crystal, space group, system, method, remark, result
Y2Rh3GaGe4, P-4m2, "In substituting for Ga, 1 in 4", PBEsol, -, density of states within about 0.4 eV of the Fermi energy 0.468 states/eV per atom
orthorhombic Al9Ru2Y3, Immm, -, HSE06, -, density of states within about 0.4 eV of the Fermi energy 0.307 states/eV per atom
HfZr5AlAs2, Amm2, -, HSE06, -, density of states within about 0.4 eV of the Fermi energy 0.283 states/eV per atom; mixing energy relative to Zr6AlAs2 and Hf6AlAs2 in the P-62m structure 13.19 meV/atom
tetragonal Ga3AgAu4Ca2, P-4m2, "neutral point defect v_{Ga} (8-fold site), supercell size: 30 atoms", r2SCAN, -, density of states within about 0.4 eV of the Fermi energy 0.376 states/eV per atom
orthorhombic Cu3CoY4, Pmm2, -, HSE06, -, density of states within about 0.4 eV of the Fermi energy 0.612 states/eV per atom
B20 AlPt, -, -, BEEF-vdW, -, density of states within about 0.4 eV of the Fermi energy 0.242 states/eV per atom
cubic Fe13Ge3, Pm-3m, "point defect Ag_{Fe} (site 2 of 4), substituted fraction x = 1/26", r2SCAN, -, density of states within about 0.4 eV of the Fermi energy 0.736 states/eV per atom; near-EF spin polarization -51.65 %; total magnetic moment per cell 64.26 μ_B; highest spin magnetic moment among all atomic sites 2.870 μ_B
ZrNb3N4, P-6m2, "neutral N vacancy (next to 6 Nb), 32-atom cell", r2SCAN, -, density of states within about 0.4 eV of the Fermi energy 0.357 states/eV per atom
trigonal Mo3TaS7Se, P3m1, -, v2-sregTM, -, density of states within about 0.4 eV of the Fermi energy 0.193 states/eV per atom
Si5C, Cmc21, "Ge substituting for C, 1 in 6", PBEsol, -, density of states within about 0.4 eV of the Fermi energy 0.079 states/eV per atom
Ta5Mo4, P-3m1, -, optB88-vdW, -, density of states within about 0.4 eV of the Fermi energy 0.794 states/eV per atom
Ti5VIr6, Immm, -, MS1, -, density of states within about 0.4 eV of the Fermi energy 0.592 states/eV per atom
orthorhombic Nb4Ti4Ta, Fmm2, -, HSE06, -, density of states within about 0.4 eV of the Fermi energy 1.119 states/eV per atom; mixing energy relative to Ta5Nb4 and Ti5Nb4 in the Fmmm structure 10.93 meV/atom
tetragonal BiBa4Se2, I4_1/amd, -, r²SCAN+SOC, "doubtful: the average over energy may be far from the value at the Fermi level itself, and can even change the other way", density of states within about 0.4 eV of the Fermi energy 0.648 states/eV per atom
Sc4Hf3ZrN8, R-3m, "P substituting for N (next to 2 Hf, 3 Sc and 1 Zr), 1 in 16", r2SCAN, -, density of states within about 0.4 eV of the Fermi energy 0.230 states/eV per atom
A15 RhNb3, -, "point defect Pd_{Nb}, substituted fraction x = 1/24", optB86b-vdW, -, density of states within about 0.4 eV of the Fermi energy 0.942 states/eV per atom
hexagonal Cu2Pt3Ba, P6/mmm, "point defect Rb_{Ba}, substituted fraction x = 1/6", r²SCAN+SOC, -, density of states within about 0.4 eV of the Fermi energy 0.542 states/eV per atom
tetragonal Zn2Ni9Sb, P4/mmm, "neutral point defect v_{Ni} (site 2 of 4), supercell size: 48 atoms", r2SCAN, -, density of states within about 0.4 eV of the Fermi energy 0.778 states/eV per atom; near-EF spin polarization -47.12 %; total magnetic moment per cell 11.35 μ_B; highest spin magnetic moment among all atomic sites 0.582 μ_B
TaMoN, P4/nmm, "As substituting for N, 25% As", HSE06, -, density of states within about 0.4 eV of the Fermi energy 0.304 states/eV per atom
hexagonal Cu2Pd6Ge, P-62m, "neutral point defect Cu_{Pd} (13-fold site), supercell size: 27 atoms", HISS, -, density of states within about 0.4 eV of the Fermi energy 0.271 states/eV per atom
trigonal Ru3Mn8Nb, P3m1, -, HSEsol, -, density of states within about 0.4 eV of the Fermi energy 0.728 states/eV per atom
tetragonal Hf2Ge, I4/mcm, "point defect Ni_{Ge}, substituted fraction x = 1/8", HSEsol, -, density of states within about 0.4 eV of the Fermi energy 0.499 states/eV per atom
trigonal In3Ni2, P-3m1, "point defect Cu_{In} (11-fold site), substituted fraction x = 1/18", r2SCAN, "doubtful: the average over energy may be far from the value at the Fermi level itself, and can even change the other way", density of states within about 0.4 eV of the Fermi energy 0.361 states/eV per atom
orthorhombic SnAu5Y6, Cmmm, -, HSE06, -, density of states within about 0.4 eV of the Fermi energy 0.486 states/eV per atom
monoclinic IrMnZr, C2/m, "point defect Re_{Mn}, substituted fraction x = 1/12", r2SCAN, -, density of states within about 0.4 eV of the Fermi energy 0.764 states/eV per atom; near-EF spin polarization -0.49 %; total magnetic moment per cell 1.77 μ_B; highest spin magnetic moment among all atomic sites 3.100 μ_B
tetragonal Hg2Rh, P4/mmm, "neutral point defect v_{Hg}, supercell size: 24 atoms", r²SCAN+SOC, -, density of states within about 0.4 eV of the Fermi energy 0.473 states/eV per atom
monoclinic MnCuSeTe, Cm, -, PBEsol, -, density of states within about 0.4 eV of the Fermi energy 0.521 states/eV per atom; highest spin magnetic moment among all atomic sites 3.862 μ_B
trigonal Zr2N2Te, P-3m1, -, r2SCAN, -, density of states within about 0.4 eV of the Fermi energy 0.106 states/eV per atom
tetragonal PdMgSrSi2, I-4m2, "neutral point defect Pd_{Mg}, supercell size: 25 atoms", r²SCAN+rVV10, -, density of states within about 0.4 eV of the Fermi energy 0.379 states/eV per atom
orthorhombic CoMnSi, -, -, r2SCAN, "doubtful: the average over energy may be far from the value at the Fermi level itself, and can even change the other way", density of states within about 0.4 eV of the Fermi energy 0.321 states/eV per atom
monoclinic Cu6Pd5Pt, C2/m, -, r2SCAN, -, density of states within about 0.4 eV of the Fermi energy 1.097 states/eV per atom
trigonal Cu2LaSrAs2, P-3m1, -, BLYP, -, density of states within about 0.4 eV of the Fermi energy 0.336 states/eV per atom